DFT results

Q: What does r2SCAN+rVV10 give for Zn-Hf co-doped wurtzite Al0.75Sc0.25N with 8.33% Zn and 8.33% Hf on the cation sites (0 GPa, Al28Sc12Hf4Zn4N48 quasirandom supercell, single configuration)?
A: The longitudinal sound speed along c at open circuit is 7.75 km/s.

Task: estimate the LDA result for Li-Ta co-doped wurtzite AlN with 16.7% Li and 16.7% Ta on the cation sites (0 GPa, Al32Li8Ta8N48 quasirandom supercell, single configuration).
Answer: longitudinal sound speed along c at open circuit 6.09 km/s

Task: estimate the PBEsol result for Gd-doped wurtzite AlN with Gd on 41.7% of cation sites (0 GPa, Al28Gd20N48 quasirandom supercell, single configuration).
Answer: longitudinal sound speed along c at open circuit 6.16 km/s

Q: What does HSE06 give for Ca-Ti co-doped wurtzite AlN with 25% Ca and 25% Ti on the cation sites (0 GPa, Al24Ca12Ti12N48 quasirandom supercell, single configuration)?
A: The longitudinal sound speed along c at open circuit is 8.18 km/s.

Task: estimate the HSE06 result for Mg-Zr co-doped wurtzite GaN with 25% Mg and 25% Zr on the cation sites (0 GPa, Ga24Mg12Zr12N48 quasirandom supercell, single configuration) (remark: not checked against measurements).
Answer: longitudinal sound speed along c at open circuit 6.62 km/s

Q: What does HSE06 give for w-AlN with 16.7% Sc on the cation sublattice, ordered as complete columns parallel to c (Al40Sc8N48 supercell, zero stress)?
A: The longitudinal sound speed along c at open circuit is 10.06 km/s.

Q: What does PBEsol give for wurtzite-phase Al0.75Sc0.25N in which 4.17% of the anions are replaced by carbon and 4.17% by oxygen (0 GPa, Al36Sc12C2N44O2 quasirandom supercell, single configuration)?
A: The longitudinal sound speed along c at open circuit is 8.86 km/s.

Task: estimate the r2SCAN result for Be-Ge co-doped wurtzite AlN with 25% Be and 25% Ge on the cation sites (0 GPa, Al24Be12Ge12N48 quasirandom supercell, single configuration).
Answer: longitudinal sound speed along c at open circuit 10.10 km/s

Q: What does r2SCAN give for wurtzite GaN with Ca on 4.17% of the cation sites and Si on 4.17% of the cation sites (stress-free, one quasi-random Ga44Ca2Si2N48 cell) (remark: not checked against measurements)?
A: The longitudinal sound speed along c at open circuit is 8.05 km/s.

Task: estimate the LDA result for wurtzite AlN co-doped with 12.5% Mg and 12.5% Hf on the cation sublattice, with the dopants forming complete columns along the c axis (Al36Mg6Hf6N48 supercell, zero stress).
Answer: longitudinal sound speed along c at open circuit 8.40 km/s

Task: estimate the r2SCAN result for Sr-Ge co-doped wurtzite AlN with 12.5% Sr and 12.5% Ge on the cation sites (0 GPa, Al36Sr6Ge6N48 quasirandom supercell, single configuration).
Answer: longitudinal sound speed along c at open circuit 9.07 km/s

Task: estimate the r2SCAN+rVV10 result for Lu-doped wurtzite AlN with Lu on 16.7% of cation sites ((0001) epitaxial film, -1% biaxial strain, alloy modeled by one Al40Lu8N48 SQS) (remark: not checked against measurements).
Answer: longitudinal sound speed along c at open circuit 8.34 km/s

Task: estimate the HSE06 result for wurtzite Al0.67Sc0.33N with 8.33% Ti on the cation sublattice and 8.33% C on the anion sublattice (0 GPa, Al28Sc16Ti4C4N44 quasirandom supercell, single configuration).
Answer: longitudinal sound speed along c at open circuit 8.45 km/s

Q: What does LDA give for La-doped wurtzite AlN with La on 8.33% of cation sites ((0001) epitaxial film, -1% biaxial strain, alloy modeled by one Al44La4N48 SQS) (remark: not checked against measurements)?
A: The longitudinal sound speed along c at open circuit is 9.74 km/s.

Task: estimate the PBEsol result for wurtzite Al0.67Sc0.33N with Ga on 33.3% of the cation sites (stress-free, one quasi-random Sc16Al16Ga16N48 cell).
Answer: longitudinal sound speed along c at open circuit 7.57 km/s

Q: What does r2SCAN give for Li-Hf co-doped wurtzite GaN with 4.17% Li and 8.33% Hf on the cation sites (0 GPa, Ga42Hf4Li2N48 quasirandom supercell, single configuration) (remark: not checked against measurements)?
A: The longitudinal sound speed along c at open circuit is 7.30 km/s.

Task: estimate the r2SCAN+rVV10 result for Mg-Hf co-doped wurtzite AlN with 12.5% Mg and 12.5% Hf on the cation sites (0 GPa, Al36Mg6Hf6N48 quasirandom supercell, single configuration).
Answer: longitudinal sound speed along c at open circuit 8.25 km/s

Q: What does r2SCAN+rVV10 give for Ca-Si co-doped wurtzite AlN with 8.33% Ca and 8.33% Si on the cation sites (0 GPa, Al40Ca4Si4N48 quasirandom supercell, single configuration)?
A: The longitudinal sound speed along c at open circuit is 10.50 km/s.

Q: What does LDA give for Mg-Ti co-doped wurtzite AlN with 8.33% Mg and 8.33% Ti on the cation sites ((0001) epitaxial film, 0% biaxial strain, alloy modeled by one Al40Mg4Ti4N48 SQS) (remark: not checked against measurements)?
A: The longitudinal sound speed along c at open circuit is 9.99 km/s.

Task: estimate the PBEsol result for wurtzite AlN with 2.08% Si on the cation sublattice and 2.08% C on the anion sublattice (0 GPa, Al47SiCN47 quasirandom supercell, single configuration).
Answer: longitudinal sound speed along c at open circuit 10.85 km/s

Q: What does LDA give for wurtzite Al0.75Sc0.25N with zirconium substituted on 6.25% of cation sites and a compensating cation-vacancy concentration of 2.08% of cation sites ((0001) epitaxial film, -1% biaxial strain, alloy modeled by one Al32Sc12Zr3N48 SQS) (remark: not checked against measurements)?
A: The longitudinal sound speed along c at open circuit is 8.66 km/s.

Task: estimate the PBEsol result for Y-doped wurtzite Ga0.75Sc0.25N with Y on 4.17% of cation sites (0 GPa, Ga34Sc12Y2N48 quasirandom supercell, single configuration) (remark: not checked against measurements).
Answer: longitudinal sound speed along c at open circuit 6.93 km/s

Task: estimate the r2SCAN result for Ga-Gd co-doped wurtzite AlN with 12.5% Ga and 12.5% Gd on the cation sites (0 GPa, Al36Ga6Gd6N48 quasirandom supercell, single configuration).
Answer: longitudinal sound speed along c at open circuit 8.56 km/s

Q: What does HSE06 give for Be-Hf co-doped wurtzite GaN with 12.5% Be and 12.5% Hf on the cation sites (0 GPa, Ga36Be6Hf6N48 quasirandom supercell, single configuration) (remark: not checked against measurements)?
A: The longitudinal sound speed along c at open circuit is 6.94 km/s.